Calculated properties

Task: estimate the WC result for PuTa2Rh9 (P-3m1, #164).
Answer: calculated band gap 0.00 eV